With HSE06 + SOC, we obtain for valence-band holes in monoclinic MgHg₂Te₃ in #9 a Seebeck coefficient α for a doping density of 1e+18/cm³ at 900 K of 504 uV/K, a Seebeck coefficient α for a doping density of 1e+19/cm³ at 900 K of 420 uV/K, a Seebeck coefficient α for a doping density of 1e+20/cm³ at 900 K of 231 uV/K and a Seebeck coefficient α for a doping density of 1e+21/cm³ at 900 K of 84 uV/K.

Calculations on valence-band holes in trigonal BiGeTe₃ in #162 with HSE06 + SOC yield a Seebeck coefficient α for a doping density of 1e+18/cm³ at 900 K of -51 uV/K, a Seebeck coefficient α for a doping density of 1e+19/cm³ at 900 K of 90 uV/K, a Seebeck coefficient α for a doping density of 1e+20/cm³ at 900 K of 215 uV/K and a Seebeck coefficient α for a doping density of 1e+21/cm³ at 900 K of 87 uV/K.

With HSE06 + SOC, we obtain for n-type conduction in monoclinic MgAl₂Te₂Se₂ in #5 a Seebeck coefficient α for a doping density of 1e+18/cm³ at 900 K of -515 uV/K, a Seebeck coefficient α for a doping density of 1e+19/cm³ at 900 K of -321 uV/K and a Seebeck coefficient α for a doping density of 1e+20/cm³ at 900 K of -162 uV/K.

Calculations on holes in GaAl3N4 in P-43m with HSE06 + SOC yield a Seebeck coefficient α for a doping density of 1e+18/cm³ at 900 K of 843 uV/K, a Seebeck coefficient α for a doping density of 1e+19/cm³ at 900 K of 645 uV/K, a Seebeck coefficient α for a doping density of 1e+20/cm³ at 900 K of 447 uV/K and a Seebeck coefficient α for a doping density of 1e+21/cm³ at 900 K of 251 uV/K.